SCAN+rVV10 run on tetragonal LuScZnIn [No. 139] finished: density of states within about 0.4 eV of the Fermi energy = 0.596 states/eV per atom
HSE06 hybrid DFT run on cubic BaSrMnWO6 [No. 216] finished: maximum zone-centre vibrational frequency of the computational cell = 858.9 1/cm, largest atomic spin magnetic moment = 4.397 μ_B
r2SCAN meta-GGA run on monoclinic SrLi2GeS2Se2 [No. 5], under biaxial strain of +1% in the (001) plane finished: minimum optical phonon frequency ω_min at the Γ point (imaginary modes negative) = 85.98 1/cm, orientationally averaged electronic relative permittivity εr,∞ = 4.878, n_avg (long-wavelength limit, mean over directions) = 2.209
MS0 run on monoclinic NaSr2LaTe4 [No. 10] finished: atomic volume = 36.2 Å³/atom